Hf<sub>3</sub>GeO<sub>8</sub> in R-3 by DFT (PBEsol) => crystal density 9.622 g/cm3, mean nearest-neighbour distance 1.966 Å, a-axis lattice constant 7.001 Å, lattice parameter c 8.979 Å, ⟨d<sub>NN</sub>⟩ (Hf site, 6-fold coordination) 2.103 Å
tin lead silicide Sn<sub>3</sub>Pb<sub>3</sub>Si<sub>2</sub> in Pmm2, external pressure of 2 GPa by DFT (PBEsol) => a-axis lattice constant 4.346 Å, b-axis lattice constant 4.446 Å, lattice parameter c 13.02 Å, crystal density 6.826 g/cm3, mean nearest-neighbour distance 2.698 Å, minimum first-shell distance around Pb 2.668 Å